BaAl2Se4 in Ama2 by DFT-PBEsol → wavenumber of the lowest-lying optical phonon at the Brillouin zone centre (negative if imaginary) -37.98 1/cm, direction-averaged optical dielectric constant 5.522, mean long-wavelength refractive index 2.350